## Se3O4 (space group R-3)
r²SCAN results
ΔEf: -0.5 eV per atom

## Ba3SiTe5 (space group I4/mcm)
r²SCAN results
density: 5.31 g/cm³
energy above the convex hull of competing phases: 53 meV/atom
cohesive energy (E_coh): 3.87 eV per atom

## SrIrO3 (space group Pnma)
r²SCAN results
cell volume per atom: 14 Å3/atom

## Pt8Ag (space group P-31m)
r²SCAN results
modulus of rigidity: 65 GPa
E: 179 GPa